First-principles data

According to PBEsol, ordered Na0.5Li0.5Br (P4/mmm) has a shear modulus (Hill average) of 14.62 GPa, a Young's modulus (Hill average) of 36.62 GPa, a highest zone-centre vibration of the computed cell of 195.6 cm⁻¹, an energy of mixing from NaBr and LiBr in the Fm-3m structure of 31.86 meV/atom, a Poisson's ratio (Hill average) of 0.252 and a longitudinal speed of sound in a polycrystal of 3.606 km/s.

At the Stillinger-Weber (force field) level, Zn3SeTe2 (Cc) shows a shear modulus (Hill average) of 28.35 GPa, a Young's modulus (Hill average) of 74.85 GPa, a Poisson's ratio (Hill average) of 0.320, a longitudinal speed of sound in a polycrystal of 4.392 km/s, a transverse speed of sound in a polycrystal of 2.260 km/s and an elastic Debye temperature of 252.9 K.

At the MACE-MPA-0 (machine-learned potential) level, ZnCd2MgO4 (R3m) shows a shear modulus (Hill average) of 25.32 GPa, a Young's modulus (Hill average) of 70.02 GPa, an elastic constant C11 of 139.8 GPa, an elastic constant C12 of 71.32 GPa, an elastic constant C13 of 73.13 GPa and an elastic constant C33 of 190.4 GPa.

According to PET-OMat-S (machine-learned potential), Al2Rh3Mo (P4/mmm) has a shear modulus (Hill average) of 120.8 GPa, a Young's modulus (Hill average) of 304.9 GPa, an elastic constant C11 of 386.2 GPa, an elastic constant C12 of 99.51 GPa, an elastic constant C13 of 160.9 GPa and an elastic constant C33 of 312.0 GPa.

According to PET-OMAD-S (machine-learned potential), Al3Ga2CuY3 (P-62m) has a shear modulus (Hill average) of 54.39 GPa, a Young's modulus (Hill average) of 132.6 GPa, an elastic constant C11 of 136.0 GPa, an elastic constant C12 of 45.27 GPa, an elastic constant C13 of 52.04 GPa and an elastic constant C33 of 137.0 GPa.

At the BEEF-vdW level, LaIn2BiTe4 (P2/m) shows a shear modulus (Hill average) of 14.56 GPa, a Young's modulus (Hill average) of 36.69 GPa, a Poisson's ratio (Hill average) of 0.260, a longitudinal speed of sound in a polycrystal of 2.743 km/s, a transverse speed of sound in a polycrystal of 1.563 km/s and an elastic Debye temperature of 154.0 K.

At the MACE-MPA-0 (machine-learned potential) level, SnRh3 (Pm-3m) shows a shear modulus (Hill average) of 78.27 GPa, a Young's modulus (Hill average) of 206.6 GPa, an energy relative to the P63/mmc structure of 1.24 meV/atom, a Poisson's ratio (Hill average) of 0.320, a longitudinal speed of sound in a polycrystal of 5.077 km/s and a transverse speed of sound in a polycrystal of 2.613 km/s.

At the PBEsol level, lithium hexafluorotantalate (C2/m) shows a shear modulus (Hill average) of 13.04 GPa, a Young's modulus (Hill average) of 28.01 GPa, a Poisson's ratio (Hill average) of 0.074, a longitudinal speed of sound in a polycrystal of 2.606 km/s and a transverse speed of sound in a polycrystal of 1.768 km/s.

According to PET-OMat-S (machine-learned potential), PbGa2HgBr4 (C2/m) has a shear modulus (Hill average) of 5.30 GPa, a Young's modulus (Hill average) of 13.09 GPa, a Poisson's ratio (Hill average) of 0.235, a longitudinal speed of sound in a polycrystal of 1.703 km/s, a transverse speed of sound in a polycrystal of 1.003 km/s and an elastic Debye temperature of 102.0 K.

At the PBEsol level, Fe2CaS4 (I4/m) shows a shear modulus (Hill average) of 14.47 GPa, a Young's modulus (Hill average) of 37.30 GPa, a largest spin moment on one atom of 2.197 μB, a Poisson's ratio (Hill average) of 0.289, a longitudinal speed of sound in a polycrystal of 3.723 km/s and a transverse speed of sound in a polycrystal of 2.028 km/s.

At the PET-OMAD-S (machine-learned potential) level, MoNbSi (Fmmm) shows a shear modulus (Hill average) of 96.22 GPa, a Young's modulus (Hill average) of 248.0 GPa, a Poisson's ratio (Hill average) of 0.289, a longitudinal speed of sound in a polycrystal of 6.369 km/s, a transverse speed of sound in a polycrystal of 3.471 km/s and an elastic Debye temperature of 467.0 K.

At the MACE-MPA-0 (machine-learned potential) level, NaScBa2O4 (P4/mmm) shows a shear modulus (Hill average) of 26.04 GPa, a Young's modulus (Hill average) of 69.02 GPa, an elastic constant C11 of 138.9 GPa, an elastic constant C12 of 33.52 GPa, an elastic constant C13 of 30.64 GPa and an elastic constant C33 of 125.4 GPa.

At the PBEsol level, SnSrF6 (Fm-3m) shows a shear modulus (Hill average) of 18.79 GPa, a Young's modulus (Hill average) of 50.69 GPa, an elastic constant C11 of 140.2 GPa, an elastic constant C12 of 13.80 GPa and an elastic constant C44 of 5.66 GPa.

According to HSE06, CaMgFe4O6 (C2/m) (remark: doubtful: the cell is unstable against strain in DFT) has a shear modulus (Hill average) of 59.43 GPa, a Young's modulus (Hill average) of 158.0 GPa, a Poisson's ratio (Hill average) of 0.329, a longitudinal speed of sound in a polycrystal of 6.816 km/s, a transverse speed of sound in a polycrystal of 3.440 km/s and an elastic Debye temperature of 523.1 K.

At the SevenNet-l3i5 (machine-learned potential) level, TiFeB2 (Amm2) shows a shear modulus (Hill average) of 113.2 GPa, a Young's modulus (Hill average) of 288.9 GPa, a Poisson's ratio (Hill average) of 0.276, a longitudinal speed of sound in a polycrystal of 8.051 km/s, a transverse speed of sound in a polycrystal of 4.480 km/s and an elastic Debye temperature of 708.3 K.

According to SevenNet-l3i5 (machine-learned potential), Sn2GeSi9 (P3m1) has a shear modulus (Hill average) of 31.95 GPa, a Young's modulus (Hill average) of 83.08 GPa, an elastic constant C11 of 116.5 GPa, an elastic constant C12 of 49.35 GPa, an elastic constant C13 of 42.37 GPa and an elastic constant C33 of 121.9 GPa.

According to PET-OMat-S (machine-learned potential), Hf2CSb (R-3m) has a shear modulus (Hill average) of 43.68 GPa, a Young's modulus (Hill average) of 118.1 GPa, an elastic constant C11 of 196.3 GPa, an elastic constant C12 of 99.29 GPa, an elastic constant C13 of 106.4 GPa and an elastic constant C33 of 180.4 GPa.

According to PET-MAD-S 1.6 (machine-learned potential), InZnY2 (Amm2) has a shear modulus (Hill average) of 28.07 GPa, a Young's modulus (Hill average) of 72.61 GPa, a Poisson's ratio (Hill average) of 0.293, a longitudinal speed of sound in a polycrystal of 4.085 km/s, a transverse speed of sound in a polycrystal of 2.208 km/s and an elastic Debye temperature of 248.3 K.

According to PET-OMAD-S (machine-learned potential), TiSc2SrO6 (P-3m1) has a shear modulus (Hill average) of 41.87 GPa, a Young's modulus (Hill average) of 115.0 GPa, an elastic constant C11 of 197.6 GPa, an elastic constant C12 of 118.1 GPa, an elastic constant C13 of 122.7 GPa and an elastic constant C33 of 246.2 GPa.

At the PBEsol level, TlLuS2 (R-3m) shows a shear modulus (Hill average) of 31.38 GPa, a Young's modulus (Hill average) of 78.76 GPa, an elastic constant C11 of 96.46 GPa, an elastic constant C12 of 25.97 GPa and an elastic constant C13 of 34.51 GPa.

At the MACE-MPA-0 (machine-learned potential) level, Ba3OS2 (P-3m1) shows a shear modulus (Hill average) of 18.92 GPa, a Young's modulus (Hill average) of 49.32 GPa, an elastic constant C11 of 63.45 GPa, an elastic constant C12 of 37.52 GPa, an elastic constant C13 of 26.55 GPa and an elastic constant C33 of 68.49 GPa.

According to PET-OMat-S (machine-learned potential), Ga2BP3 (P3m1) has a shear modulus (Hill average) of 59.52 GPa, a Young's modulus (Hill average) of 147.5 GPa, an elastic constant C11 of 168.5 GPa, an elastic constant C12 of 50.96 GPa, an elastic constant C13 of 47.79 GPa and an elastic constant C33 of 221.4 GPa.

At the PBEsol level, Cd3HgSe2Te2 (Cmm2) shows a shear modulus (Hill average) of 13.94 GPa, a Young's modulus (Hill average) of 37.94 GPa, a Poisson's ratio (Hill average) of 0.361, a longitudinal speed of sound in a polycrystal of 3.182 km/s, a transverse speed of sound in a polycrystal of 1.484 km/s and an elastic Debye temperature of 158.0 K.

According to PET-MAD-S 1.6 (machine-learned potential), WTa3N4 (P-6m2) has a shear modulus (Hill average) of 186.5 GPa, a Young's modulus (Hill average) of 456.5 GPa, an elastic constant C11 of 522.1 GPa, an elastic constant C12 of 167.9 GPa, an elastic constant C13 of 114.5 GPa and an elastic constant C33 of 641.7 GPa.

At the Stillinger-Weber (force field) level, HgCd5SSe5 (R3) shows a shear modulus (Hill average) of 30.36 GPa, a Young's modulus (Hill average) of 76.81 GPa, an elastic constant C11 of 96.74 GPa, an elastic constant C12 of 35.42 GPa, an elastic constant C13 of 31.18 GPa and an elastic constant C33 of 101.1 GPa.

At the PET-OMAD-S (machine-learned potential) level, Al4PAsSb2 (Amm2) shows a shear modulus (Hill average) of 32.48 GPa, a Young's modulus (Hill average) of 82.80 GPa, a Poisson's ratio (Hill average) of 0.274, a Vickers hardness (empirical estimate) of 4.905 GPa, a longitudinal speed of sound in a polycrystal of 5.261 km/s and a transverse speed of sound in a polycrystal of 2.933 km/s.

At the PET-OMat-S (machine-learned potential) level, La2NiZnSi2 (Pmm2) shows a shear modulus (Hill average) of 39.09 GPa, a Young's modulus (Hill average) of 100.8 GPa, a Poisson's ratio (Hill average) of 0.289, a longitudinal speed of sound in a polycrystal of 4.736 km/s, a transverse speed of sound in a polycrystal of 2.579 km/s and an elastic Debye temperature of 307.7 K.

At the MACE-MPA-0 (machine-learned potential) level, YScNi2Al4 (Amm2) shows a shear modulus (Hill average) of 57.67 GPa, a Young's modulus (Hill average) of 141.9 GPa, a Poisson's ratio (Hill average) of 0.231, a longitudinal speed of sound in a polycrystal of 6.085 km/s, a transverse speed of sound in a polycrystal of 3.601 km/s and an elastic Debye temperature of 464.0 K.

At the PET-OMAD-S (machine-learned potential) level, WC-type vanadium nitride shows a shear modulus (Hill average) of 258.0 GPa, a Young's modulus (Hill average) of 605.4 GPa, an elastic constant C11 of 615.0 GPa, an elastic constant C12 of 124.1 GPa, an elastic constant C13 of 126.2 GPa and an elastic constant C33 of 820.7 GPa. In the lab, VN (Fm-3m) shows a shear modulus of 159 GPa (isotropic average). In the lab, VN (cubic, Fm-3m) shows a Young's modulus of 380 GPa (298 K).

At the PBE0 level, Ga4InN5 (Immm) shows a shear modulus (Hill average) of 139.0 GPa, a Young's modulus (Hill average) of 347.9 GPa, a highest zone-centre vibration of the computed cell of 672.4 cm⁻¹, a Poisson's ratio (Hill average) of 0.251, a longitudinal speed of sound in a polycrystal of 7.369 km/s and a transverse speed of sound in a polycrystal of 4.247 km/s.

According to SevenNet-0 (machine-learned potential), Zr3ON (R32) has a shear modulus (Hill average) of 53.88 GPa, a Young's modulus (Hill average) of 144.5 GPa, an elastic constant C11 of 230.4 GPa, an elastic constant C12 of 107.2 GPa, an elastic constant C13 of 121.4 GPa and an elastic constant C33 of 203.6 GPa.

According to PET-OMAD-S+D3(BJ) (machine-learned potential), CaSrNCl (R-3m) has a shear modulus (Hill average) of 38.76 GPa, a Young's modulus (Hill average) of 96.39 GPa, an elastic constant C11 of 117.9 GPa, an elastic constant C12 of 33.69 GPa, an elastic constant C13 of 37.95 GPa and an elastic constant C33 of 108.5 GPa.